Calculated properties

Crystal, Symmetry, Case, Theory, Remark, Result
amorphous InGaZnO_x (In/Ga/Zn molar ratio 1/1/4), -, "O atom (bonded to 2 In and 2 Zn at 1.99 to 2.19 Å), defect-free quenched configuration #5", r2SCAN with semicore states, such values missed their lab check; a learned potential made the glass, ¹⁷O QCC (C_Q) 3.28 MHz
a-HfO2/a-Al2O3 interface with a nearby oxygen vacancy, -, "a-HfO2 side, 3.0 Å from interface 1, site with 3 Hf nearest neighbors", hybrid DFT (HSE06), one site in one model, total spin magnetic moment (q = +2) 0.00 Bohr magnetons; smallest Hf-Hf interatomic distance across the vacant site (charge state +2) 3.45 angstrom
reaction Zr(N(CH3)2)* → Zr(CH3NCH2)* + H* on Al-terminated D023-ZrAl3(110), -, -, harmonic transition-state theory on RPBE//rev-vdW-DF2, "the barrier may be too low, as DFT didn't follow the whole path", "log10 of the forward rate coefficient in s⁻¹ at 200 °C 0.3; log10 of the forward rate coefficient in s⁻¹ at 300 °C 2.3; log10 of the forward rate coefficient in s⁻¹ at 400 °C 3.7; log10 of the reverse rate constant in s⁻¹ at 300 °C, per site at unit coverages 7.9"
2H-AlN, -, "calcium–hafnium defect pair (Ca_Al–Hf_Al), charge -1, spin 1/2, about C1 symmetry, nucleus: Al with 4 N at 1.87 to 1.90 Å, 5.33 Å from the atom with the most spin", PBEsol on HSE06 geometries, -, ²⁷Al nuclear quadrupole coupling constant (NQCC) 2.06 MHz; atomic spin population (Voronoi partitioning) 0.010 electrons
monoclinic HfO2(001) bearing 7.6 bridging OH per nm² (hydroxylated), -, "reaction O-H* + O-SiH2(NEt2)* → (O)2SiH2* + HNEt2 (later ligand exchange; following O-H* + SiH2(NEt2)2 → O-SiH2(NEt2)* + HNEt2; the grafted Si is bonded to one O of the surface), calculated in a cell of 1.06 square nanometers", r2SCAN+rVV10, this method missed its lab check on barriers, activation energy Ea 0.86 eV; reverse energy barrier from the product state before desorption 1.47 eV
amorphous Ga-Zn mixed oxide with a molar Ga-to-Zn ratio of 5:1, -, "O atom (bonded to 3 Ga at 1.83 to 1.88 Å), defect-free quenched configuration #7", LAK on r2SCAN geometries, such values missed their lab check; a learned potential made the glass, ¹⁷O QCC (C_Q) 5.42 MHz
TaN, No. 189, "vacancy-assisted iridium migration, substitutional on the Ta site, paired with a Ta vacancy, chemical potentials limited by the elemental phases or spontaneous vacancy formation, competing compounds neglected", DFT (r2SCAN), this method missed its lab check; may not be converged with the cell's size; diffusion in real samples may be far faster, activation energy for diffusion including vacancy formation in the tantalum-rich limit 6.22 eV; activation energy for diffusion including vacancy formation in the nitrogen-rich limit 3.52 eV
amorphous In-Zn mixed oxide with a molar In-to-Zn ratio of 2:1, -, "O atom (bonded to 3 In and 1 Zn; 3.76 Å from the defect) at an O vacancy (charge +2; the missing O was bonded to 3 In and 1 Zn; nearest metals Zn at 2.0 Å, In at 2.4 Å, In at 2.5 Å, In at 2.6 Å and In at 3.3 Å)", LAK on r2SCAN geometries, such values missed their lab check; a learned potential made the glass, ¹⁷O QCC (C_Q) -1.61 MHz
solid Gd(hmds)(C10H9)2 (C10H9 has SMILES Cc1cc2cccc[c-]2c1), -, "molecular crystal, space group P21/c, 4 formula units per primitive cell", rev-vdW-DF2, this method missed its lab check on differences between like compounds; this functional's sublimation energies depend on the pseudopotentials, "E_sub (no ZPE or thermal corrections) 148.9 kJ/mol; enthalpy of sublimation at 298 K, estimated as the static sublimation energy minus 2RT 143.9 kJ/mol; energy cost of breaking up the lattice into free molecules without geometry relaxation 153.9 kJ/mol; energy change upon gas-phase geometry optimization of a molecule extracted from the crystal -5.0 kJ/mol"
amorphous In-Ga mixed oxide with a molar In-to-Ga ratio of 1:2, -, "O atom (bonded to 1 In and 2 Ga at 1.82 to 2.10 Å), defect-free quenched configuration #7", r2SCAN with semicore states, such values missed their lab check; a learned potential made the glass, ¹⁷O QCC (C_Q) 7.09 MHz
H interstitial defect near the Si3N4–GaN(1-100) interface, -, "1.3 Å into the amorphous Si3N4 from interface 2, bonded to 1 N at charge +1, bonded to 1 Si at charge -1, Fermi level at the VBM of GaN, against H2 molecules", hybrid DFT (HSE06), "one site in one model; the H stays a proton, with its electrons on the stack's own atoms; not checked against measurements", defect formation energy in charge state 0 1.82 eV
cubic Y2O3, -, "germanium–nitrogen defect pair (Ge_Y–N_O), charge +3, spin 1/2, on the Y site with 6 O at a mean 2.28 Å, about C1 symmetry, nucleus: Y with 6 O at 2.18 to 2.42 Å, 3.3 Å from the atom with the most spin", DD-PBE0 on HSE06 geometries, the isotropic part lacks core polarization, isotropic HFCC of ⁸⁹Y -6.20 MHz; ⁸⁹Y dipolar hyperfine coupling constant T (A∥ = A_iso + 2T) -1.12 MHz
amorphous In-Zn mixed oxide with a molar In-to-Zn ratio of 1:5, -, "O atom (of a hydroxyl; neighbours Zn at 1.95 Å (which has 4 O), Zn at 2.07 Å (4 O), Zn at 2.17 Å (4 O); H at 1.011 Å; 1.01 Å from the defect) at interstitial H (charge +1; as a hydroxyl; nearest metals Zn at 2.3 Å, Zn at 2.4 Å, Zn at 2.8 Å, Zn at 2.8 Å and Zn at 2.8 Å)", HSE06 ΔSCF on r2SCAN geometries, "a learned potential made the glass; without the cell's charged background, about 0.2 eV higher per unit of positive charge", ΔEB(O 1s) with respect to the pristine-film O average 1.41 eV
interstitial F near the interface of SiO2 on Si(001) (model 2), -, "1.3 Å into the Si from interface 1, bonded to 2 Si at charge +1, bonded to 1 Si at charge -1", hybrid DFT (HSE06), one site in one model, "total spin magnetic moment (q = +1) 0.00 Bohr magnetons; shortest interatomic distance from the F atom to a bonded neighbour, Si, charge state +1 1.767 angstrom; intrinsic atomic orbital (IAO) partial charge of F in charge state +1 -0.46 e"
gas-phase formation of RhI(PF3)2 and SiH2ClI from RhCl(PF3)2 and SiH2I2 via ligand exchange, -, -, ωB97M-V//ωB97X-D3(BJ), not checked against measurements, ΔrH(298 K) -47.7 kJ/mol; Gibbs free energy of the products relative to the reactants at 100 °C and 1 bar -47.8 kJ/mol; Gibbs free energy of the products relative to the reactants at 200 °C and 1 bar -47.8 kJ/mol; Gibbs free energy of the products relative to the reactants at 300 °C and 1 bar -47.9 kJ/mol; Gibbs free energy of the products relative to the reactants at 400 °C and 1 bar -47.9 kJ/mol
gas-phase ion-pair formation e⁻ + MgPh2 → MgPh⁺ + Ph⁻ + e⁻, -, -, PBE0-D3(BJ)//ωB97X-D3(BJ), not checked against measurements, 0 K thermochemical threshold energy 8.62 eV
2H-WS2, P63/mmc, "vacancy of W, net spin 0 μB at charge 0 and 1 μB at charge -1", DFT (r2SCAN), "such barriers missed their lab check, and real ones can be far lower", "Eb (Marcus), hole capture, q = -1 0.01 eV"
HfC, No. 225, substitutional iridium impurity at the hafnium site (Ir_Hf), RPBE on r2SCAN geometries, not checked against measurements, dissolution energy of Ir with elemental bulk Ir and Hf as reference states 4.38 eV
solution-phase equilibrium [Ru(C2H3O2)2(H2O)4]⁺ ⇄ [Ru(C2H3O2)2(OH)(H2O)3] + H⁺ (solvent: water), -, "ligand, in any protonation state: acetate", r2SCAN-D4/SMD//B3LYP-D4 with 12 explicit outer waters, the same calculation in ωB97M-V/SMD missed its lab check; the method's mean absolute error on like measurements is 2.6 log units, negative base-10 logarithm of the acid dissociation constant at 25 °C 1.4
NbC, No. 225, "Si dissolved, chemical-potential range limited by precipitation of the pure elements or by vacancies forming spontaneously, without other compounds as competing phases", DFT (r2SCAN), not checked against measurements; this route is in doubt, "Nb-rich equilibrium activation enthalpy of interstitial diffusion, with its most stable site as the zero of energy 6.82 eV; C-rich equilibrium activation enthalpy of interstitial diffusion, with its most stable site as the zero of energy 6.88 eV"
the gas-phase ligand exchange Ta(CH3)2F3 + Al(CH3)3 → Ta(CH3)3F2 + Al(CH3)2F, -, -, CCSD(T)//ωB97X-D3(BJ), not checked against measurements, ΔrH(298 K) -19.1 kJ/mol
the reaction CH3OH* → CH2OH* + H* on Al-terminated NiAl(100), -, -, optB88-vdW//rev-vdW-DF2, the same calculation in rev-vdW-DF2 missed its lab check, "activation energy from the adsorbed reactant 1.26 eV; Ea,app (from the gas-phase reactant) 0.20 eV"
cleavage of the Zr–O bond by H3PO4 in water for the Zr(OH)2F-OZr(OH)3 cluster model of ZrO2, -, "explicit solvation by 3 further H2O, 1 mol dm⁻³ etchant, mechanism in which the metal first coordinates the new ligand", ωB97M-V/SMD//B3LYP-D4, "this method missed its lab check; the metal has fewer neighbors than in many solids, so may react far more easily than its film; the metal may hold too few waters; ωB97M-V's barriers on metals are below measured ones; forms with a further bridge, which can be much lower, were left out", "Gibbs free energy barrier at 25 °C (largest rise from the reactants or any preceding minimum, including off-path minima) 49.5 kJ/mol; log10 of the Eyring rate constant per bond (s⁻¹) at 25 °C and 1 M etchant 4.1"
BN, F-43m, "interstitial B, net spin 0 μB at charge +3 and 1 μB at charge +2", DFT (r2SCAN), one charge is never the lowest (negative U); such energies were too low in their lab check, Franck-Condon photoionization energy for electron release from charge +2 4.80 eV; vertical emission energy for recombination of a valence band hole with the defect in charge state +2 0.20 eV